Simulation summary

10^17.5 cm⁻³ Si in AlGaN with 85% Al, grown at 1300 °C and Δμ(N) = −1 eV by our DFT code (r2SCAN, Freysoldt) → log10 of the free electron concentration in cm⁻³ 17.29, log₁₀(negative fixed charge density/cm⁻³) 16.7, thermodynamic supersaturation of the donor impurity -0.396 eV
10^18 cm⁻³ Si in AlGaN with 81% Al, grown at 1050 °C and Δμ(N) = −0.3 eV by our DFT code (r2SCAN, Freysoldt) → log10 of the free electron concentration in cm⁻³ 16.75, thermodynamic supersaturation of the donor impurity 0.217 eV
10^19.5 cm⁻³ Si in AlGaN with 55% Al, grown at 1050 °C and Δμ(N) = −0.5 eV by our DFT code (r2SCAN, Freysoldt) → log10 of the free electron concentration in cm⁻³ 18.56, log₁₀ of the total cation-vacancy density in cm⁻³, isolated plus complexed 18.97, thermodynamic supersaturation of the donor impurity 0.464 eV
47%-Al AlGaN with Si doping of 10^19.1/cm³ at a growth temperature of 1300 °C and a relative chemical potential Δμ(N) of −1.1 eV by our DFT code (r2SCAN, Freysoldt) → log10 of the free electron concentration in cm⁻³ 19.10, log₁₀ of the total cation-vacancy density in cm⁻³, isolated plus complexed 15.47, thermodynamic supersaturation of the donor impurity 0.0163 eV
86%-Al AlGaN with Si doping of 10^17.6/cm³ at a growth temperature of 1300 °C and a relative chemical potential Δμ(N) of −1.1 eV by VASP (PBEsol, Makov-Payne) → log10 of the free electron concentration in cm⁻³ 17.39, log₁₀(negative fixed charge density/cm⁻³) 16.7, thermodynamic supersaturation of the donor impurity -0.957 eV
10^19.5 cm⁻³ Si in AlGaN with 90% Al, grown at 1200 °C and Δμ(N) = −1.1 eV by VASP (PBEsol, Makov-Payne) → log10 of the free electron concentration in cm⁻³ 19.05, log₁₀(negative fixed charge density/cm⁻³) 18.43, thermodynamic supersaturation of the donor impurity 0.231 eV
38%-Al AlGaN with Si doping of 10^18/cm³ at a growth temperature of 1300 °C and a relative chemical potential Δμ(N) of −1 eV by HSE (32% exact exchange) defect energies with charge neutrality → log10 of the free electron concentration in cm⁻³ 17.84, log₁₀ of the total cation-vacancy density in cm⁻³, isolated plus complexed 10.88, thermodynamic supersaturation of the donor impurity -0.483 eV